Computed values

tetragonal Ba6 Fe25 S27 (space group P-4m2, no. 115) | DFT (r2SCAN) | magnetic moment 0.41 μB per atom
monoclinic copper chromium thiophosphate (CuCrP2S6) (space group P21/c, no. 14) | r2SCAN+rVV10 | magnetic moment 0.00 μB per atom